Crystal & Space group & Case & Method & Remark & Density of states within about 0.2 eV of the Fermi level [states/eV per atom] & Mean Fermi velocity [10⁵ m/s] \\
\hline
L12 GeNi3 & Pm-3m, No. 221 & at the lattice parameters of Ni3Si & DFT-LDA & doubtful: the average over energy may be far from the value at the Fermi level itself, and can even change the other way & 0.514 & 1.574 \\